Au2Cu3 (R-3m)
functional: MACE-MPA-0 (machine-learned potential)
remark: without LO-TO splitting
top zone-centre optical mode: 271 cm^-1

Ti2S3 (R-3m)
functional: r2SCAN+rVV10
ΔHf: -1.60 eV atom⁻¹

CoLaSi2 (Cmcm)
functional: PBEsol+DMFT
largest long-lived d-shell local moment in the paramagnetic state: 0.327 μB
largest instantaneous d-shell magnetic moment: 1.407 μB
quasiparticle mass enhancement: 1.506

MgMoN2 (P63/mmc), +2.4% biaxial strain in the (11-20) plane, other dimensions held
functional: HSE06
computed Eg (direct): 2.312 eV

InCsS2 (I-4m2)
functional: r²SCAN
lowest zone-center optical phonon frequency (negative if imaginary): 59.24 cm^-1
κl,avg (300 K): 2.741 W/mK
κph(300 K) perpendicular to the c axis: 3.296 W/mK
c-axis phonon thermal conductivity κph at room temperature: 1.630 W/mK
mean phonon thermal conductivity κph at room temperature, excluding phonon-isotope scattering: 2.748 W/mK

Be3CdTe4 (Pmm2)
functional: r²SCAN
lowest zone-center optical phonon frequency (negative if imaginary): 48.99 cm^-1

AlMo3CN (P-3m1)
functional: PBEsol
remark: doubtful: the cell is unstable against strain in DFT
elastic tensor component C11: 230.1 GPa
elastic tensor component C12: 243.0 GPa
elastic tensor component C13: 221.0 GPa
elastic tensor component C33: 352.4 GPa
elastic tensor component C44: 102.5 GPa

HfSnGe2O8 (C2/m)
functional: PET-OMAD-S (machine-learned potential)
atomic volume: 10.8 Å³ per atom

GaIn4N5 (I-4)
functional: LDA
remark: doubtful: it includes the strain energy of another functional's geometry
ΔHf: -0.29 eV atom⁻¹

SnZrSe2Te2 (C2/m)
functional: rVV10
density of states within about 0.4 eV of the Fermi energy: 0.264 states/eV per atom
max. Γ phonon freq. (computed cell): 221.5 cm^-1

Sn2CaSrTeS3 (Pm)
functional: PBEsol
atomic volume: 27.0 Å³ per atom

BeCsAs (P63/mmc)
functional: PET-MAD-S 1.6 (machine-learned potential)
atomic volume: 26.2 Å³ per atom

montroydite (HgO), -2% (001) biaxial strain
functional: HSE06+D3
remark: without LO-TO splitting
top zone-centre optical mode: 611 cm^-1

LuFCl2 (C2/c), at 8 GPa
functional: PET-OMat-S (machine-learned potential)
atomic volume: 17.7 Å³ per atom

BaSeI (Immm)
functional: PET-MAD-S 1.6 (machine-learned potential)
atomic volume: 41.6 Å³ per atom

CaHN (Pnma), on the lattice of SrHN
functional: AM05
computed Eg (direct): 1.766 eV